{"formula": "Ir(111), with a quarter layer of O in fcc hollows (2×2)", "case": "Sn atom (in ClSn; bonded to Cl, and to 3 Ir of the surface) of reacted SnCl4 (split into ClSn (on Ir) and 3 × Cl (on Ir)), coverage 0.98 per nm²", "xc": "r2SCAN on r2SCAN+rVV10 geometries", "remark": "other products may be lower", "Bader charge of Sn (ground state) [e]": 1.47, "Bader charge of Sn (with the core hole, counting its charge) [e]": 1.41, "adsorbate's gain of Bader electrons with the core hole (which overstates the charge transfer)": 1.00}
{"formula": "RhAl (rhodium aluminide)", "sg": "Pm-3m", "case": "Sn at the Al position (Sn_Al)", "xc": "r²SCAN", "Bader charge of Sn [e]": 0.73, "magnetic moment of Sn [μB]": 0, "relaxation volume [Å³]": 8.0, "shortest Sn-Rh distance [Å]": 2.63, "shortest Sn-Al distance [Å]": 3.02}
{"formula": "amorphous ZrO₂ with one added Sn atom", "case": "charge 0, mean over cells' lowest sites", "xc": "r²SCAN", "remark": "a learned potential made the glass", "Bader charge of Sn [e]": 0.61, "net spin moment [μB]": 0.0}
{"formula": "ScAl", "sg": "Pm-3m", "case": "Sn on Sc's site", "xc": "r²SCAN", "Bader charge of Sn [e]": -0.88, "magnetic moment of Sn [μB]": 0, "relaxation volume [Å³]": 3.1, "shortest Sn-Al distance [Å]": 3.02, "shortest Sn-Sc distance [Å]": 3.22}